First-principles data

PBEsol against the same mixture predicts that delafossite copper(I) ferrite (compare: mixture) has an E(compound) − E(competing-phase mixture) in PBEsol of 78 meV/atom. PBEsol against the same mixture gives Cs3CrO4F [I4/mcm] (compare: mixture) an E(compound) − E(competing-phase mixture) in PBEsol of -3 meV/atom. PBEsol against the same mixture predicts that BrIrTe [P63mc] (compare: mixture) has an E(compound) − E(competing-phase mixture) in PBEsol of 76 meV/atom. PBEsol against the same mixture predicts that Cd(OH)Cl·4H2O [P1] (compare: mixture) has an E(compound) − E(competing-phase mixture) in PBEsol of 32 meV/atom. PBEsol against the same mixture predicts that Cr5Lu7O18 [P21/c] (compare: mixture) has an E(compound) − E(competing-phase mixture) in PBEsol of 39 meV/atom. PBEsol against the same mixture gives Fe4Li2S7 [P1] (compare: mixture) an E(compound) − E(competing-phase mixture) in PBEsol of 215 meV/atom. PBEsol against the same mixture predicts that MgN4Nb2 [Cc] (compare: mixture) has an E(compound) − E(competing-phase mixture) in PBEsol of 14 meV/atom. PBEsol against the same mixture predicts that NbNi5Te2 [I4/mmm] (compare: mixture) has an E(compound) − E(competing-phase mixture) in PBEsol of -4 meV/atom. PBEsol against the same mixture gives CsF3Ge [R3m] (compare: mixture) an E(compound) − E(competing-phase mixture) in PBEsol of 75 meV/atom. PBEsol against the same mixture gives Bi4Pd3Sm3 [I-43d] (compare: mixture) an E(compound) − E(competing-phase mixture) in PBEsol of 59 meV/atom. PBEsol against the same mixture predicts that C2CaN2Pt [Amm2] (compare: mixture) has an E(compound) − E(competing-phase mixture) in PBEsol of 309 meV/atom. PBEsol against the same mixture predicts that Y3Pd4Si4 [Immm] (compare: mixture) has an E(compound) − E(competing-phase mixture) in PBEsol of 22 meV/atom. PBEsol against the same mixture predicts that NdCuO2 [R-3m] (compare: mixture) has an E(compound) − E(competing-phase mixture) in PBEsol of 51 meV/atom. PBEsol against the same mixture gives Ir3Si [I4/mcm] (compare: mixture) an E(compound) − E(competing-phase mixture) in PBEsol of -2 meV/atom. PBEsol against the same mixture gives B6CaNi2Sm4 [R-3m] (compare: mixture) an E(compound) − E(competing-phase mixture) in PBEsol of 24 meV/atom. PBEsol against the same mixture predicts that LiMnPO4·6H2O [R3] (compare: mixture) has an E(compound) − E(competing-phase mixture) in PBEsol of 34 meV/atom.